First-principles data

Calculations on a surface Mo atom (bonded to O and 10 Mo, and to C of the adsorbate; 1.1 Å below the adsorbate-free surface's top heavy atom) beside intact adsorbed butanal on Mo(110) with half a monolayer of O adsorbed at three-fold hollows in a (2×1) pattern (surface concentration Γ = 0.89 nm⁻²) with r2SCAN on r2SCAN+rVV10 geometries yield a Mo Bader charge (ground state) of 0.49 e and a QTAIM charge of Mo in the presence of the core hole, including the hole's charge of 0.05 e.